* MnCo4 (I4/m), (110) surface, 3.9 Å film: r2SCAN ⟨d_NN⟩ 2.321 Å, film thickness (nucleus to nucleus) 2.635 Å, min. internuclear distance 2.280 Å
* TaMo (100) surface (P4/nmm), 9.6 Å slab: PBEsol computed band gap 0.0 eV
* SrGaNbO5 (C2/c): DD-RSH-CAM median energy of optical transitions 11.22 eV
* Sn2F3Cl (P213), neutral Cl vacancy (V(Cl)), pure-element reservoirs, 24-atom supercell: rMS-RPBEl (remark: doubtful: it includes the strain energy of another functional's geometry) defect formation energy 3.1 eV
* BaLaSb (I4/mmm), Sn-for-Sb substitution (Sn(Sb)), 1 out of 10: r²SCAN+SOC ΔE_sub 0.9 eV
* SrYAuSe3 (010) surface (P21/m), 4.1 Å slab: HSE06 ⟨d_NN⟩ 2.694 Å, film thickness (nucleus to nucleus) 3.603 Å, min. internuclear distance 2.538 Å
* MnCoGe (001) surface (Pnma), 3.5 Å slab: r2SCAN density of states N(E) averaged over approximately E_F ± 0.2 eV 0.488 states/eV per atom, spin polarization P close to the Fermi level -8.28 %, highest spin moment of any atom 3.925 μB
* MgY2GeO6 (R-3): HSE06 computed minimum direct energy gap 6.811 eV
* H2Cu3O2F4 (P21/c), Cl-for-O substitution (Cl(O)), 1 out of 8: r2SCAN (remark: not the ground state) highest spin moment of any atom 0.743 μB
* Co2NiSi3, (11-20) film, thickness ≈ 8 Å, indexed as {110} in the underlying cubic cell: PBEsol lattice constant a 4.794 Å, lattice parameter b 6.761 Å, ⟨d_NN⟩ 2.328 Å, separation of the outermost nuclei along the surface normal 6.016 Å
* MgSc5N6 (010) surface (C2/m), 14.2 Å slab: HISS computed band gap 0.0 eV
* Rb2K4SbBi (Amm2): SCAN+rVV10 computed band gap 0.3 eV